Simulation summary

r2SCAN+rVV10+SOC gives a Ga-for-Pt substitution (site 1 of 3) in intermetallic Pt₃Ni₂CuAl₉ in #156 (substituted fraction x = 1/9) (remark: doubtful: it includes the strain energy of another functional's geometry) a ΔE_sub of 2.81 eV. r²SCAN predicts that the lithium copper titanium sulfide Li₂Cu₂TiS₄ in #121 has a conduction-band effective mass of 1.83 m0.